Calculations on the Nb_Si defect in 4H-SiC (4H structure, k site of the Si sublattice, defect charge -1, 2 unpaired spins) with DFT-PBEsol (remark: rough, as its electronic state depends on the k-points; sensitive to a small gap between the defect's levels) yield a Nb–C bond-stretching stiffness for each of the 3 C atoms closest to Nb of 13.9 eV/Å² and a bond-stretching force constant k between Nb and its 4th closest C atom of 7.0 eV/Å².